Calculated properties

1. Sc2GaP in Cmcm, +1% biaxial strain in the (001) plane: PBEsol lowest ω_opt(Γ) (< 0 if imaginary) 78.41 1/cm